DFT results

compound	space group	method	result
Ca2Ni4PdAs3	P-4m2	r2SCAN	bare Drude plasma energy 3.93 eV; lowest bare plasma energy over all polarisations 2.90 eV; lowest plasmon energy 15.38 eV; plasmonic quality factor −ε1/ε2 at 633 nm 0.23; opaque-surface solar absorptance α_sol 43 %; daylight transmittance of a 10 nm film 35 %
Ba2AuGaP	P21/m	HSE06	computed band gap with SOC 0.00 eV
ErOsB4	Pbam	r2SCAN	imaginary dielectric function ε2 (interband only) at 3 eV 13; imaginary dielectric function ε2 (interband only) at 5 eV 12
Fe3Ru	P4/mmm	r2SCAN	⟨q_Bader⟩(Fe) 0.18 e; ⟨q_Bader⟩(Ru) -0.54 e
PtSiS	Pbca	r2SCAN	volume per atom 16.6 Å^3/atom
Bi2CuInSe5	Cmc21	r2SCAN+SOC	r2SCAN-calculated gap including spin-orbit effects 0.16 eV
La3Ni2IrZn3	P-62m	r2SCAN	La 5d projected DOS at the Fermi level (states/eV per La atom) 0.82; La 4f projected DOS at the Fermi level (states/eV per La atom) 0.11; Ni 3d projected DOS at the Fermi level (states/eV per Ni atom) 0.28; Ir 5d projected DOS at the Fermi level (states/eV per Ir atom) 0.40; Zn 3d projected DOS at the Fermi level (states/eV per Zn atom) 0.009
KEuCuH4	P21/m	r2SCAN	heat of formation -0.41 eV/atom
Rb3Y3NpTe8	R-3m	r2SCAN+rVV10 shifted to the HSE06 gap	computed absorption threshold measured from the band-gap energy 0.68 eV; direct absorption edge (α = 10 μm⁻¹) 2.16 eV; coefficient of direct absorption for 589 nm light 4.5 per μm; theoretical maximum power conversion efficiency of a 0.5 μm thick solar cell from direct absorption 17.0 %
Rb2KZrOF5	I4mm	r2SCAN	CBM effective mass 0.55 m0
TiCuGa	P63/mmc	r2SCAN	average spin moment per Ti atom including induced moments 0.70 μ_B
Hf5O2N5	C2/m	r2SCAN	44 component of the elastic stiffness tensor in Voigt notation 78.5 GPa; 55 component of the elastic stiffness tensor in Voigt notation 148 GPa; 66 component of the elastic stiffness tensor in Voigt notation 188 GPa; 15 component of the elastic stiffness tensor in Voigt notation -26.7 GPa; 25 component of the elastic stiffness tensor in Voigt notation -7.3 GPa; 35 component of the elastic stiffness tensor in Voigt notation -0.9 GPa
CuMn2S4	Fd-3m	r2SCAN	intraband plasma frequency 2.23 eV; root mean square (RMS) electron velocity on the Fermi surface 2.89 ×10⁵ m/s; ρλ 32.6 ×10⁻¹⁶ Ω m²; transport spin polarisation 100 %
La2RhIrGa	P4/nmm	r2SCAN	computed band gap with SOC 0.00 eV
BaCu3	R-3m	r2SCAN	volume-specific absorption cross-section σ_abs/V of a small sphere in H₂O (400–700 nm) 23 μm²/μm³; volume-specific absorption cross-section σ_abs/V of a small sphere in H₂O (700–1350 nm) 6.8 μm²/μm³
BaCu4As2	R-3m	r2SCAN	average interband ε₂ between 800 and 2500 nm 9.8